DFT results

Within PET-MAD-S 1.6+D3(BJ) (machine-learned potential), monoclinic CsNaLiSb (cesium sodium lithium antimonide) in P2<sub>1</sub>/m is found to have a lowest Γ-point phonon frequency excluding acoustic modes (imaginary reported as negative) of -77.96 cm⁻¹.
Within vdW-DF3-opt1, orthorhombic ordered Ba<sub>0.25</sub>Sr<sub>0.75</sub>O<sub>2</sub> in Fmmm (uniaxial strain ∥ [001]: -2%) is found to have a theoretical minimum direct energy gap of 2.096 eV.
Within SOGGA11, tetragonal Fe<sub>6</sub>InSb (iron indium antimonide) in P4/mmm is found to have an average volume per atom of 15 Å³ per atom.
Within hybrid DFT (HSE06), hexagonal SrHOCl in P6<sub>3</sub>mc is found to have a theoretical minimum direct energy gap of 6.554 eV.